Computed values

Within SOGGA, Ni2AgAl4 (space group R-3m) (remark: doubtful: it includes the strain energy of another functional's geometry) is found to have a formation energy of -0.2 eV per atom. Mo2TaS6 (space group C2/m) was studied in rVV10, where its formation energy equals -0.9 eV per atom. AgPd4Sn (space group F-43m) was studied in SevenNet-l3i5 (machine-learned potential), where its formation energy equals -0.1 eV per atom. Within PET-OMat-S (machine-learned potential), Fe5AlSi4 (space group P4/mmm) is found to have a formation energy of -0.5 eV per atom. Within N12, TaCo3 (space group R-3m) (remark: doubtful: it includes the strain energy of another functional's geometry) is found to have a formation energy of -0.3 eV per atom. Within PBEsol+D3(BJ), Pu2Rh2In (space group P4/mbm) is found to have a formation energy of -0.4 eV per atom. Within RPA@r2SCAN, Cs2Ca2PAs (space group P4mm) (remark: doubtful: it includes the strain energy of another functional's geometry) is found to have a formation energy of -1.0 eV per atom. Within r²SCAN, In3AlN2Sb2 (space group Cm) is found to have a formation energy of 0.0 eV per atom. SiH4 (silane) (space group I-43m) was studied in DFT-LDA, where its formation energy equals 0.0 eV per atom. Within r²SCAN, HfAuAg4 (space group F-43m) is found to have a formation energy of 0.1 eV per atom. anti-ThCr2Si2-type La2BiO2 was studied in RPA@r2SCAN, where its formation energy equals -2.8 eV per atom. Within PET-OMat-S (machine-learned potential), β-bismuth monoiodide (remark: doubtful: it includes the strain energy of another functional's geometry) is found to have a formation energy of -0.4 eV per atom. As measured, BiI (C2/m) has a formation enthalpy of -13.33 kcal/mol (298 K). Ni2CoCuIn8 (space group P422) was studied in optPBE-vdW, where its formation energy equals 0.0 eV per atom. Within PET-OMat-S (machine-learned potential), AlAu5P (space group P4/mmm) is found to have a formation energy of 0.0 eV per atom. Sc2HfZr3Al6 (space group C2) was studied in HSE (remark: doubtful: it includes the strain energy of another functional's geometry), where its formation energy equals -0.5 eV per atom. Within SOGGA, NiAu8In5 (space group Amm2) is found to have a formation energy of -0.1 eV per atom. Within HSE, TaWCo3Cu (space group R3m) is found to have a formation energy of 0.0 eV per atom. Within GGA-PBEsol, Co4Ga3Ge (space group P4/mmm) is found to have a formation energy of -0.3 eV per atom. MgY2SiSe6 (space group R-3) was studied in SevenNet-l3i5 (machine-learned potential), where its formation energy equals -1.2 eV per atom. Ca4SbS2Cl (space group I4/mmm) was studied in HSE, where its formation energy equals -1.9 eV per atom. Zn4CdS3Se2 (space group R3m) was studied in GGA-PBEsol, where its formation energy equals -0.5 eV per atom. Within BEEF-vdW, Cu3InSe6 (space group Cmmm) is found to have a formation energy of 0.0 eV per atom. Within HSE, Pt2NiAgTi8 (space group P2/m) (remark: doubtful: it includes the strain energy of another functional's geometry) is found to have a formation energy of -0.3 eV per atom. Within r²SCAN, Sb2O2Te (space group I4/mmm) is found to have a formation energy of -0.8 eV per atom.